Calculated properties

compound	symmetry	case	method	remark	result
an O vacancy near the interface of Al2O3 on 4H-SiC(0001)	-	3.4 Å into the amorphous Al2O3 from interface 1, the Si face, (0001), of 4H-SiC against Al2O3, total charge +1, reaction: H in the O vacancy → the vacancy + H on a nearby anion	HSE06	one path at one site in one model; may include a change elsewhere in the stack; more than one step, with one saddle converged; not checked against measurements	activation energy of the forward reaction 2.85 eV
ordered Hf0.5Zr0.5O2	Pc	O_i, μ_tot(q = 0) = 0 μB, μ_tot(q = -1) = 1 μB	HISS	a lower electronic state was found; one charge is never the lowest (negative U); from an extrapolated curve; such barriers missed their lab check, and real ones can be far lower	classical e⁻ capture barrier (CCD curve crossing, q_initial = 0) 0.15 eV; Marcus activation energy for electron capture by the defect in charge state 0 0.06 eV